First-principles data

Crystal  Space group  Method  max. EO coefficient rij [pm/V]  Largest product of the cubed refractive index and the Pockels coefficient [pm/V]  Maximum electro-optic figure of merit n³r/ε (ε along the field) [pm/V]
orthorhombic BaCaMgSb₂  Cmc2₁  r2SCAN and r2SCAN+rVV10  3.23  86.9  4.94